DFT results

With r²SCAN+rVV10, we obtain for ScH2Br (R-3m) a vibrational free energy (50 K) of 112 meV/atom, a vibrational free energy (100 K) of 110 meV/atom, a vibrational free energy (200 K) of 102 meV/atom, a vibrational free energy (298 K) of 87 meV/atom, a vibrational free energy (600 K) of 16 meV/atom and a vibrational free energy (1000 K) of -127 meV/atom.
With r²SCAN+rVV10, we obtain for LaCuTe2 (P21/c) a vibrational free energy (50 K) of 18 meV/atom, a vibrational free energy (100 K) of 11 meV/atom, a vibrational free energy (200 K) of -18 meV/atom, a vibrational free energy (298 K) of -58 meV/atom, a vibrational free energy (600 K) of -227 meV/atom and a vibrational free energy (1000 K) of -510 meV/atom.
With r²SCAN+U, we obtain for FeGeO₃ clinopyroxene a vibrational free energy (50 K) of 70 meV/atom, a vibrational free energy (100 K) of 69 meV/atom, a vibrational free energy (200 K) of 61 meV/atom, a vibrational free energy (298 K) of 45 meV/atom, a vibrational free energy (600 K) of -38 meV/atom and a vibrational free energy (1000 K) of -203 meV/atom.
Calculations on SrCaZnAsP (Cmc2₁, no. 36) with r2SCAN yield a vibrational free energy (50 K) of 30 meV/atom, a vibrational free energy (100 K) of 26 meV/atom, a vibrational free energy (200 K) of 6 meV/atom, a vibrational free energy (298 K) of -24 meV/atom, a vibrational free energy (600 K) of -161 meV/atom and a vibrational free energy (1000 K) of -401 meV/atom.
Calculations on Cu₂CdGeSe₂S₂ (Fmm2, no. 42) with r2SCAN yield a vibrational free energy (50 K) of 31 meV/atom, a vibrational free energy (100 K) of 26 meV/atom, a vibrational free energy (200 K) of 5 meV/atom, a vibrational free energy (298 K) of -27 meV/atom, a vibrational free energy (600 K) of -167 meV/atom and a vibrational free energy (1000 K) of -412 meV/atom.
With r2SCAN, we obtain for bromargyrite (AgBr) a vibrational free energy (50 K) of 11 meV/atom, a vibrational free energy (100 K) of 1 meV/atom, a vibrational free energy (200 K) of -37 meV/atom, a vibrational free energy (298 K) of -86 meV/atom, a vibrational free energy (600 K) of -282 meV/atom and a vibrational free energy (1000 K) of -602 meV/atom.
With r2SCAN, we obtain for Mo₅As₄ (I4/m, no. 87) a vibrational free energy (50 K) of 36 meV/atom, a vibrational free energy (100 K) of 34 meV/atom, a vibrational free energy (200 K) of 20 meV/atom, a vibrational free energy (298 K) of -5 meV/atom, a vibrational free energy (600 K) of -124 meV/atom and a vibrational free energy (1000 K) of -340 meV/atom.
Calculations on InAlMoO6 (P42nm) with r2SCAN yield a vibrational free energy (50 K) of 75 meV/atom, a vibrational free energy (100 K) of 74 meV/atom, a vibrational free energy (200 K) of 67 meV/atom, a vibrational free energy (298 K) of 54 meV/atom, a vibrational free energy (600 K) of -22 meV/atom and a vibrational free energy (1000 K) of -176 meV/atom.
Calculations on Mg₂Cd₂TeSe₃ (C2, no. 5) with r²SCAN+rVV10 yield a vibrational free energy (50 K) of 27 meV/atom, a vibrational free energy (100 K) of 21 meV/atom, a vibrational free energy (200 K) of -3 meV/atom, a vibrational free energy (298 K) of -39 meV/atom, a vibrational free energy (600 K) of -190 meV/atom and a vibrational free energy (1000 K) of -449 meV/atom.
Calculations on Np(P₂S₆)₂ (I4₁/a, no. 88) with r2SCAN yield a vibrational free energy (50 K) of 49 meV/atom, a vibrational free energy (100 K) of 46 meV/atom, a vibrational free energy (200 K) of 30 meV/atom, a vibrational free energy (298 K) of 5 meV/atom, a vibrational free energy (600 K) of -110 meV/atom and a vibrational free energy (1000 K) of -319 meV/atom.
With r²SCAN+U, we obtain for LiMnF₄·H₂O (Pnma, no. 62) a vibrational free energy (50 K) of 114 meV/atom, a vibrational free energy (100 K) of 113 meV/atom, a vibrational free energy (200 K) of 104 meV/atom, a vibrational free energy (298 K) of 88 meV/atom, a vibrational free energy (600 K) of 5 meV/atom and a vibrational free energy (1000 K) of -156 meV/atom.
Calculations on Sc₃AsTe₃ (P2₁/m, no. 11) with r²SCAN+rVV10 yield a vibrational free energy (50 K) of 27 meV/atom, a vibrational free energy (100 K) of 22 meV/atom, a vibrational free energy (200 K) of 1 meV/atom, a vibrational free energy (298 K) of -32 meV/atom, a vibrational free energy (600 K) of -176 meV/atom and a vibrational free energy (1000 K) of -427 meV/atom.
Calculations on BiSnBS₄ (P2₁, no. 4) with r²SCAN+rVV10 yield a vibrational free energy (50 K) of 46 meV/atom, a vibrational free energy (100 K) of 41 meV/atom, a vibrational free energy (200 K) of 21 meV/atom, a vibrational free energy (298 K) of -8 meV/atom, a vibrational free energy (600 K) of -137 meV/atom and a vibrational free energy (1000 K) of -365 meV/atom.
With r2SCAN, we obtain for Nb₄CoNi (I422, no. 97) a vibrational free energy (50 K) of 33 meV/atom, a vibrational free energy (100 K) of 30 meV/atom, a vibrational free energy (200 K) of 13 meV/atom, a vibrational free energy (298 K) of -14 meV/atom, a vibrational free energy (600 K) of -141 meV/atom and a vibrational free energy (1000 K) of -368 meV/atom.
With r2SCAN, we obtain for BaPt₄As₆ (C2/c, no. 15) a vibrational free energy (50 K) of 31 meV/atom, a vibrational free energy (100 K) of 27 meV/atom, a vibrational free energy (200 K) of 8 meV/atom, a vibrational free energy (298 K) of -22 meV/atom, a vibrational free energy (600 K) of -157 meV/atom and a vibrational free energy (1000 K) of -395 meV/atom.
Calculations on Cs2LiMnO4 (Cmc21) with r²SCAN+U yield a vibrational free energy (50 K) of 56 meV/atom, a vibrational free energy (100 K) of 52 meV/atom, a vibrational free energy (200 K) of 35 meV/atom, a vibrational free energy (298 K) of 9 meV/atom, a vibrational free energy (600 K) of -106 meV/atom and a vibrational free energy (1000 K) of -315 meV/atom.